DFT results

At the r2SCAN level, CuCrS₂ (P3m1) shows a field gradient Vzz (Cu) of -3.56 ×10²¹ V/m², a field gradient's asymmetry (Cu) of 0.00, a quadrupole coupling size (Cu) of 18.9 MHz, a highest NQR line (Cu) of 9.47 MHz, a field gradient Vzz (Cr) of 0.88 ×10²¹ V/m² and a field gradient's asymmetry (Cr) of 0.00. According to r2SCAN, Li₃Sc₃SnGe₂ (P6̄2m) has a field gradient Vzz (Li) of -0.02 ×10²¹ V/m², a field gradient Vzz (Sc) of 3.01 ×10²¹ V/m², a field gradient's asymmetry (Sc) of 0.49, a quadrupole coupling size (Sc) of 16.0 MHz, a highest NQR line (Sc) of 3.35 MHz and a field gradient Vzz (Sn) of -11.1 ×10²¹ V/m². According to r2SCAN, La3GaSi (P21/m) has a field gradient Vzz (Ga) of -4.41 ×10²¹ V/m², a field gradient's asymmetry (Ga) of 0.47, a quadrupole coupling size (Ga) of 18.2 MHz, a highest NQR line (Ga) of 9.44 MHz, a field gradient Vzz (Si) of -2.00 ×10²¹ V/m² and a field gradient's asymmetry (Si) of 0.34. According to r2SCAN, YScCu₂Si₂ (P3̄m1) has a field gradient Vzz (Y) of -1.80 ×10²¹ V/m², a field gradient's asymmetry (Y) of 0.00, a field gradient Vzz (Sc) of -0.51 ×10²¹ V/m², a field gradient's asymmetry (Sc) of 0.00, a quadrupole coupling size (Sc) of 2.73 MHz and a highest NQR line (Sc) of 0.585 MHz. At the r2SCAN level, Nb₈PdSi₂Sb₄ (I4̄2m) shows a field gradient Vzz (Nb) of 5.01 ×10²¹ V/m², a field gradient's asymmetry (Nb) of 0.54, a quadrupole coupling size (Nb) of 38.7 MHz, a highest NQR line (Nb) of 6.30 MHz, a field gradient Vzz (Pd) of -1.26 ×10²¹ V/m² and a field gradient's asymmetry (Pd) of 0.00. At the r²SCAN+rVV10 level, Cs₂TlBiBr₆ (P2₁/c) shows a field gradient Vzz (Bi) of 1.99 ×10²¹ V/m², a field gradient's asymmetry (Bi) of 0.16, a quadrupole coupling size (Bi) of 20.3 MHz and a highest NQR line (Bi) of 3.37 MHz. According to r2SCAN, MgNb₂Se₄ (C2/m) has a field gradient Vzz (Mg) of -0.72 ×10²¹ V/m², a field gradient's asymmetry (Mg) of 0.16, a quadrupole coupling size (Mg) of 3.46 MHz, a highest NQR line (Mg) of 1.03 MHz, a field gradient Vzz (Nb) of -3.11 ×10²¹ V/m² and a field gradient's asymmetry (Nb) of 0.71. At the r²SCAN+rVV10 level, Ba₄Sb₃ (I4̄3d) shows a field gradient Vzz (Ba) of -5.68 ×10²¹ V/m², a field gradient's asymmetry (Ba) of 0.00, a quadrupole coupling size (Ba) of 32.4 MHz, a highest NQR line (Ba) of 16.2 MHz, a field gradient Vzz (Sb) of 2.17 ×10²¹ V/m² and a field gradient's asymmetry (Sb) of 0.00.